a-SiO₂ with an OH site density of 4.1 sites/nm², RuO4 adsorbed on a full inhibitor layer of methanesulfonic acid (bound by MeSO3H + OH* → CH3SO3* + H2O; 3.4 per nm²), less one molecule per cell,, in-plane cell area 1.45 nm² / transition-state theory on HSE06-D3(BJ)//r2SCAN+rVV10 (remark: not checked against measurements; one patch of a glass that a learned potential made; the slab has a lower form; with estimated vibrations) / molecular desorption activation energy from the local Arrhenius slope at 250 °C: 0.52 eV / lg(k_des/s⁻¹), molecular desorption, T = 150 °C: 9.2 / lg(k_des/s⁻¹), molecular desorption, T = 250 °C: 10.4 / lg(k_des/s⁻¹), molecular desorption, T = 350 °C: 11.2
ZnO:Y (P63mc, [Y] = 2.6×10²¹ cm⁻³, 6.25% of Zn sites), periodically repeated neutral dopants, lattice constants fixed at the undoped r2SCAN values, no SOC / LAK on r2SCAN geometries (remark: not checked against measurements) / εF − εc for rigid undoped-host bands at matched electron concentration: 1.737 eV / Fermi-level density of states N(EF) for the same number of electrons in rigid host bands: 3.3e+21 per eV per cm³
amorphous In-Zn oxide (In:Zn = 1:5), Zn atom (neighbours O at 1.89, 2.02 and 2.07 Å; H at 1.58 Å; nearest metal Zn at 2.86 Å; 1.58 Å from the defect) at interstitial H (charge -1; as H on metal; nearest metals Zn at 1.6 Å, Zn at 1.9 Å, Zn at 2.4 Å, Zn at 2.4 Å and Zn at 2.9 Å) / r2SCAN (remark: not checked against measurements; a learned potential made the glass; usually not the lowest form at this charge; without the cell's charged background, about 0.2 eV higher per unit of positive charge; with the core hole its sign may differ) / initial-state chemical shift of the Zn 1s binding energy from its mean in the defect-free film: 0.47 eV / initial-state zinc 1s core-electron binding energy minus that of the same atom without the defect: 0.22 eV
gaseous Ge(OH)(dmap), name: (1-dimethylamino-2-propoxo)(hydroxo)germanium / ωB97M-V//ωB97X-D3(BJ) / energy of the optimised cation relative to the vertically ionised molecule: -0.69 eV
NH3 adsorbed on N/Ti-terminated TiN(100) / detailed balance with unit sticking on RPBE//rev-vdW-DF2 (remark: the same calculation in rev-vdW-DF2 missed its lab check on binding energies) / desorption rate constant at 200 °C, log10(k/s⁻¹): 12.2 / desorption rate constant at 300 °C, log10(k/s⁻¹): 12.7 / desorption rate constant at 400 °C, log10(k/s⁻¹): 13.0
an N dangling bond (backed by two Si) near the interface of Si3N4 on Si(001), 0.4 Å into the Si from interface 1, total charge 0, reaction: N• + H2 → N-H + H / HISS (remark: one path at one site in one model; the released atom ends up bonded, not free; the reactants have a lower arrangement; not checked against measurements) / forward barrier height: 0.37 eV
ZB indium arsenide, Ga_In center, charge state 0, 1×10²⁰ defects per cm³ / r2SCAN + T-matrix and Boltzmann transport (remark: this method missed its lab check; the host's gap nearly or wholly closes in this functional) / mean phonon-defect scattering rate at 0.5 THz (mass perturbation only): 0.0097 ns⁻¹ / mean phonon-defect scattering rate at 1 THz (mass perturbation only): 0.24 ns⁻¹ / mean phonon-defect scattering rate at 1.5 THz (mass perturbation only): 3.7 ns⁻¹ / mean phonon-defect scattering rate at 2 THz (mass perturbation only): 11 ns⁻¹
PtSe₂ monolayer supported on a polar α-In₂Se₃-like Ga₂Se₃ monolayer, cells: 1×1 on 1×1, strained to fit: polar layer, polar-layer dipole: away from PtSe₂, contact side: sixfold (CN = 6) / optB86b-vdW (remark: not checked against measurements) / binding energy between the layers: 22.76 meV/Å² / vertical distance between the nearest atomic planes of adjacent layers: 2.900 Å / electrostatic potential offset of the upper vacuum from the lower vacuum: -1.255 V